Task: estimate the HSE06 result for the point defect Ga_Si in β-trisilicon tetranitride (charge 0, spin 1/2, about Cs symmetry, nucleus: N with 3 Si at 1.74 to 1.76 Å, 2.82 Å from the atom with the most spin, mean of 2 alike).
Answer: ¹⁴N isotropic hyperfine coupling constant 7.00 MHz, axial part b of the ¹⁴N hyperfine interaction (A∥ = a_iso + 2b) 5.77 MHz, quadrupolar coupling constant CQ for nitrogen-14 -1.35 MHz, electric field gradient asymmetry parameter 0.05, site spin magnetisation (Voronoi-cell integration) 0.101 electrons and local s-channel spin population (PAW-sphere projection) 0.004 electrons